Calculated properties

- SnGe₃ (P3m1): DFT (r2SCAN) N(E) within ~0.4 eV of E_F 0.071 states/eV per atom
- SnPb₄Se₄Te(112̄0) slab (R3m), t_film = 8.7 Å: WC ionization potential 4.57 eV
- BaAg2Ga (R-3m), (11-20) surface, 4.6 Å film: MACE-MPA-0 (machine-learned potential) surface energy γ 0.57 J/m²
- Mg4Ni3 (C2/m), (110) surface, 11.4 Å film: DFT-PBEsol surface energy γ 1.19 J/m²
- Ta₃TiC₃ (R3m), P-for-C substitution (site 1 of 3), 4.76% P doping: DFT (LDA) N(E) within ~0.4 eV of E_F 0.437 states/eV per atom
- NbTiGe₄ (Amm2): PET-OMat-S (machine-learned potential) E_form -0.31 eV/atom
- AlGaN₂ (Pmc2₁): HSE06@PBE computed E_g^dir 4.125 eV
- lutetium(III) selenide(010) slab (Immm), t_film = 11.0 Å: PBE0@PBE computed bandgap energy 3.16 eV
- Pb₂CGe(112̄0) slab (R3m), t_film = 4.0 Å: DFT-PBE (remark: doubtful: it includes the strain energy of another functional's geometry) surface energy γ 0.39 J/m²
- Pt2InAs (Pmn21), (100) surface, 5.6 Å film: DFT-PBE vacuum work function 4.67 eV
- Si₃Ge₅ (P4̄3m): DFT (r2SCAN) G_H 60.81 GPa, aggregate Young's modulus Y (VRH) 146.2 GPa, elastic stiffness constant C11 142.9 GPa, elastic stiffness constant C12 51.04 GPa, elastic stiffness constant C44 73.36 GPa, VRH Poisson's ratio 0.202
- SnTiBa₂O₆ (Fm3̄m), Ga-for-Sn substitution, 1 out of 4: MACE-MPA-0 (machine-learned potential) substitutional energy 0.70 eV
- FePt(101̄0) slab (R3̄m), t_film = 3.9 Å: DFT-PBE magnetic moment per atom 1.77 Bohr magnetons per atom
- cuprous oxide(111) slab (Pn3̄m), t_film = 9.8 Å: vdW-DF-cx conduction band minimum below the vacuum level 4.36 eV [experimental value: Cu2O (cuprite, Pn-3m): electron affinity = 3.1 eV (300 K, approximate)]
- GaInSe₂ (Cm), atomically thin sheet, 2 monolayers: rVV10 computed E_g^dir 1.335 eV
- Al3GaTe2SeS, sheet: PBE0@PBE computed bandgap energy 3.08 eV